| Formula | Symmetry | Functional | Product of resistivity and electron mean free path along the least favourable axis [×10⁻¹⁶ Ω m²] |
|---|---|---|---|
| ordered Ag3In0.5Ga0.5 | R-3 | DFT (r2SCAN) | 15.0 |